First-principles data

At the DFT-r2SCAN level, ordered Hf0.75Ti0.25O2 in C2/m (biaxially strained by -0.8% in the (001) plane) shows a lattice constant a of 9.450 Å, a lattice constant b of 6.268 Å, a lattice constant c of 4.833 Å, a density of 8.252 g/cm³, a mean distance to the nearest neighbour of 2.010 Å and a shortest distance from O to its first shell of neighbours of 1.971 Å.

According to DFT-r2SCAN, Sc3ZnAl2 intermetallic in P4/mmm (biaxially strained by +3% in the (110) plane) has a lattice constant a of 3.344 Å, a lattice constant c of 10.69 Å, a density of 3.536 g/cm³, a mean distance to the nearest neighbour of 2.906 Å, a shortest distance from Zn to its first shell of neighbours of 2.867 Å and a longest distance from Zn to its first shell of neighbours of 2.947 Å.